| Compound | Space group | Case | Method | Remark | Vertical photoluminescence energy for electron capture at charge +2 [eV] | Vertical optical transition energy for electron ionization at q = +1 [eV] |
|---|---|---|---|---|---|---|
| HfZrO4 | No. 7 | tantalum incorporated on the hafnium sublattice neighboring a hydrogen interstitial, net spin 0 μB at charge +2 and 1 μB at charge +1 | HISS | one charge is never the lowest (negative U); the pair isn't bound at some charges; such values missed their lab check | 0.52 | 2.57 |